a free-standing (101) film of 6 cation layers cut from tetragonal (P42/nmc) ZrO2 (indexed on a 3.6 × 3.6 × 5.2 Å cell, bare, doped with 1 Al for Zr and 1 F for O per 45 Å² cell, dopants in the outermost cation layer) was studied in r2SCAN+rVV10 (remark: not checked against measurements), where its shortest distance from Al to F equals 3.33 Å and its mean change in the bond vectors far from the dopants equals 0.02 Å.